First-principles data

According to PBEsol, Al_Ga (8-fold site) in MgNi4Ga3 (space group #166) (substitution level 1/12) has an electronic density of states near the Fermi level (within about 0.4 eV) of 0.483 states/eV per atom.
According to rev-vdW-DF2, Al substituting for Ga (12-fold site) in SrCoGa5 (space group P4/mmm) (1 in 20) has an electronic density of states near the Fermi level (within about 0.4 eV) of 0.437 states/eV per atom.
At the LDA level, Ag substituting for Ir in MoIr3 (space group P63/mmc) (1 in 18) shows an electronic density of states near the Fermi level (within about 0.4 eV) of 0.678 states/eV per atom.
At the HSE06 level, neutral Vac_Ta (next to 8 Ru, 4 Ta and 2 Ti) in TiTaRu2 (space group #65) (24-atom simulation cell) shows an electronic density of states near the Fermi level (within about 0.4 eV) of 0.240 states/eV per atom.
At the LDA level, Re3SnS4Te4 (space group #160) shows an electronic density of states near the Fermi level (within about 0.4 eV) of 0.424 states/eV per atom.
According to r2SCAN, La3Zn2CdGa9 (space group #22) has an electronic density of states near the Fermi level (within about 0.4 eV) of 0.276 states/eV per atom and a mixing enthalpy with respect to I-4m2 LaZnGa3 and I-4m2 LaCdGa3 of 0.884 meV per atom.
According to SOGGA, Hf2ZrCu5 (space group #139) has an electronic density of states near the Fermi level (within about 0.4 eV) of 0.592 states/eV per atom.
At the LDA level, As_Sn (next to 2 Ge and 2 Si) in Sn2Ge5Si (space group #6) (As doping level: 12.5%) shows an electronic density of states near the Fermi level (within about 0.4 eV) of 0.178 states/eV per atom.
According to HSE06, O_C in Sc5C (space group #166) (substitution level 1/4) has an electronic density of states near the Fermi level (within about 0.4 eV) of 0.925 states/eV per atom.
According to MS1, Sr4AsP3F4 (space group #8) has an electronic density of states near the Fermi level (within about 0.4 eV) of 0.153 states/eV per atom.
According to r2SCAN-L, Pt4PdS8 (space group #166) has an electronic density of states near the Fermi level (within about 0.4 eV) of 0.186 states/eV per atom.
At the vdW-DF level, La2Pt4InSi3 (space group #21) shows an electronic density of states near the Fermi level (within about 0.4 eV) of 0.530 states/eV per atom.
According to HISS, Ba4Sr5Ir (space group #139) has an electronic density of states near the Fermi level (within about 0.4 eV) of 0.886 states/eV per atom.
At the AM05 level, neutral Vac_Mn in MnTi2O4 (space group #141) (28-atom simulation cell) shows an electronic density of states near the Fermi level (within about 0.4 eV) of 0.500 states/eV per atom, a spin polarisation in the vicinity of the Fermi level of -21.44 %, a net spin magnetization integrated over the cell of 12.82 μB and a maximum atom-resolved spin moment of 4.200 μB.
According to rSCAN, Sn_W (site 1 of 2) in Ta3W4N7 (space group #187) (Sn doping level: 25%) has an electronic density of states near the Fermi level (within about 0.4 eV) of 0.287 states/eV per atom.
According to r2SCAN+SOC, W substituting for Ta in Ti3TaIn2C2 (space group P3m1) (1 in 4) has an electronic density of states near the Fermi level (within about 0.4 eV) of 0.333 states/eV per atom.
According to r2SCAN+rVV10, Al_Ru in tetragonal perovskite SRO (space group #140) (Al doping level: 12.5%) has an electronic density of states near the Fermi level (within about 0.4 eV) of 0.216 states/eV per atom, a spin polarisation in the vicinity of the Fermi level of -73.37 %, a net spin magnetization integrated over the cell of 14.99 μB and a maximum atom-resolved spin moment of 1.588 μB.
At the r2SCAN level, N substituting for C in HfZrC (space group P3m1) (1 in 9) shows an electronic density of states near the Fermi level (within about 0.4 eV) of 0.697 states/eV per atom.
At the r2SCAN level, Sc3Rh4Ga (space group #166) (remark: doubtful: the average over energy may be far from the value at the Fermi level itself, and can even change the other way) shows an electronic density of states near the Fermi level (within about 0.4 eV) of 0.303 states/eV per atom.
According to r2SCAN, P_S in CaAg2GaS4 (space group #121) (substitution level 1/16) has an electronic density of states near the Fermi level (within about 0.4 eV) of 0.251 states/eV per atom.
At the LDA level, Co_In (site 1 of 2) in InSb (indium(III) antimonide) (space group #63) (Co doping level: 16.7%) (remark: doubtful: the cells may differ in a second way, such as a distortion that only some of them made, so their differences needn't come from the stated change) shows an electronic density of states near the Fermi level (within about 0.4 eV) of 0.544 states/eV per atom.
According to r2SCAN, neutral Vac_B in YB2C2 (space group #127) (40-atom simulation cell) has an electronic density of states near the Fermi level (within about 0.4 eV) of 0.131 states/eV per atom.
According to WC, P_N in Mo2AlN (space group #194) (P doping level: 12.5%) has an electronic density of states near the Fermi level (within about 0.4 eV) of 0.730 states/eV per atom.
At the LDA level, Y3Zn4Al7 (space group #2) shows an electronic density of states near the Fermi level (within about 0.4 eV) of 0.365 states/eV per atom.